Calculated properties

a-InGaZnO4 (cooling rate 270 K/ps), Ga atom (bonded to 4 O at 1.78 to 1.89 Å), sample 7, generated by quenching, no defect introduced by HSE06 on r²SCAN geometries (remark: such values missed their lab check; a learned potential made the glass) -> quadrupole coupling C_Q of ⁷¹Ga -20.5 MHz